Q: What does r²SCAN molecular dynamics give for the recoil ejection of HfBr from the surface of initially bare monoclinic HfO2(-111), then modified (O replaced by 2 Br: 3.1 per nm²) (kick along the outward normal to the group HfBr as a whole with ligands that it shared with its neighbours, which has 4 Hf-O, 1 Hf-Br and 1 Br-Hf bonds to the surface and whose Hf lies 2.50 Å below the highest atom, 1.31 nm² cell at 0 K, one trajectory after a recoil of 27.44 eV, the departing fragment being the kicked atoms with any ligands that hung on them, less any that have broken away)?
A: The magnetic moment within the departing fragment's atomic spheres (at 275.31 fs) is 0.06 μB.